Compound  Space group  System  Functional  Remark  Result
Sr4RhAg  -  slab model of the (010) surface, film thickness ~14 Å, plane indexed on the ordered lattice, Ca replacing the outermost Sr atoms  HSEsol  -  calculated energy gap 0.0 eV
monoclinic Rb2TiBr4I2 (010) surface  C2/m, monoclinic  thickness t = 3.7 Å  N12-SX  -  calculated energy gap 2.5 eV
tetragonal Na2HgSe2 (110) surface  I4/mmm, tetragonal  thickness t = 9.0 Å  DFT (PBEsol)  -  ionization potential (IP) 5.0 eV
YAlO3  Pnma  Cd substituting for Y, 1 in 8  HLE17  -  total spin magnetic moment of the cell 1.003 μ_B; max. atomic spin moment ms 0.158 μ_B
tetragonal rubidium silver bismuth chloride (Rb2AgBiCl6)  I4/m, tetragonal  -  HISS  -  calculated smallest direct gap 4.536 eV
orthorhombic IrCoRhAl4  Amm2, orthorhombic  -  hybrid DFT (HSE06)  -  formation enthalpy -0.8 eV per atom
Cu2CdGeSSe3  Cm  -  HSEsol  -  calculated energy gap 1.0 eV
Lu3Sc3Al2N  Fmm2  -  DFT (PBEsol)  -  electronic DOS in a window of about ±0.4 eV centered on the Fermi energy 0.776 states/eV per atom; Voigt–Reuss–Hill shear modulus 54.58 GPa; Young's modulus E in the Hill approximation 132.9 GPa; highest Γ-point phonon frequency of the simulation cell 465.1 cm-1; enthalpy of mixing ΔH_mix from the Fm-3m end members Sc6Al2N and Lu6Al2N 7.639 meV per atom; Poisson's ratio (Hill) 0.217
orthorhombic In4Ga2PAs5  Pmm2, orthorhombic  V_As (q = 0) (site 4 of 5), supercell size: 24 atoms  hybrid DFT (HSE06)  -  calculated largest eigenvalue gap in the neighborhood of the Fermi level 0.397 eV; calculated occupied-unoccupied gap 0.000 eV
NiAu2Zn  P4/mmm  neutral N interstitial, 32-atom cell  hybrid DFT (HSE06)  -  electronic DOS in a window of about ±0.4 eV centered on the Fermi energy 0.293 states/eV per atom
monoclinic AgMnBr3  C2/m, monoclinic  V_Br (q = 0) (site 2 of 2), 30-atom host supercell, chemical potentials taken from the elemental phases  DFT (r2SCAN)  doubtful: it includes the strain energy of another functional's geometry  E_form 3.2 eV
YCo4Ni8  C2/m  neutral Co-on-Ni antisite (10-fold site), 26-atom cell  MS-B86bl  -  electronic DOS in a window of about ±0.4 eV centered on the Fermi energy 0.871 states/eV per atom; spin polarisation in the vicinity of the Fermi level -58.19 %; total spin magnetic moment of the cell 22.99 μ_B; max. atomic spin moment ms 1.661 μ_B